compound & space group & case & theory & remark & result \\
\hline
PdAu7 & Fm-3m & neutral Pd interstitial, 32-atom cell, Pd-rich & PBEsol & doubtful & defect formation enthalpy ΔH$_f$ 4.37 eV \\
Li2BaGeO4 & I-42m & (100) surface, 8.1 Å film & HISS+SOC & doubtful: it includes the strain energy of another functional's geometry & surface energy per unit area 0.88 J/m² \\
CeN & Fm$\bar{3}$m & (110) face, slab thickness = 7.1 Å & PBEsol & - & work function 2.24 eV \\
ZrO2 & Pca21 & Cd substituting for Zr, 25% Cd & r2SCAN & - & total spin magnetic moment of the cell 2 μB; largest local spin magnetic moment μ$_{spin}$ 0.566 μB \\
Al$_4$Ti$_2$C$_5$ & R$\bar{3}$m & neutral point defect $\mathrm{V_{Ti}}$, 33-atom supercell, elemental reference states & r2SCAN & - & defect formation enthalpy ΔH$_f$ 8.16 eV \\
Ba$_2$PbSc$_4$O$_9$ & R$\bar{3}$m & - & B1WC & - & calculated VBM–CBM gap 4.22 eV \\
In$_3$P$_2$As & Cc & (010) face, slab thickness = 12.6 Å & MVS & - & calculated VBM–CBM gap 1.82 eV \\
In$_3$Au$_2$P$_5$ & C2/m & - & PBEsol & - & calculated VBM–CBM gap 0.00 eV \\
PtPdNi$_2$ & R3m & (11$\bar{2}$0) face, slab thickness = 4.0 Å & PBEsol & - & surface energy per unit area 2.24 J/m² \\
RbLiSnCl$_6$ & P312 & (11$\bar{2}$0) face, slab thickness = 6.5 Å & r2SCAN+D3(BJ) & - & ionisation energy 7.76 eV \\
stannite Cu$_2$ZnSiTe$_4$ & - & point defect $\mathrm{Ta_{Cu}}$, on 1 of 10 sublattice sites & r2SCAN & doubtful: the moment doesn't fit the electron count, so bands are partly filled on this k-mesh & total spin magnetic moment of the cell 1.25 μB; largest local spin magnetic moment μ$_{spin}$ 0.671 μB \\
CaPt$_3$Si & I4mm & neutral point defect $\mathrm{O_{i}}$, 25-atom supercell & AM05 & - & DOS within ~0.4 eV of E$_F$ 0.270 states/eV per atom \\